Calculated properties

otherwise H-covered Ge(001)-2×1, with its top layer of Si, band of the rock of SiH2 bonded to two Ge (one mode per cell) at the reacting site before the step Cl* + H* → HCl(g) (with both atoms from the first of two neighbouring top atoms that aren't dimerised (SiH-Cl and SiH-H); each site atom also has an outer H), 2.6 nm² cell by r²SCAN+rVV10 (remark: not checked against measurements; this method's intensities are noisy on Si and Ge, and weak ones by twofold or more) -> out-of-plane IR intensity per cell 0.4 km/mol
(0001) face of beta-Si3N4 carrying 6.0 NH2 sites and 6.0 NH sites per nm², band of the Si-I stretch of I bonded to Si (mixed with the skeletal bend at SiH2 bonded to I and N; one mode per cell) at the reacting site after the step N-H* + SiH2I2 → N-SiH2I* + HI, simulation cell of 1.5 nm² by rev-vdW-DF2 (remark: not checked against measurements; the product may have lower forms; less sure, as it couples to atoms that were held) -> out-of-plane IR intensity per cell 8.0 km/mol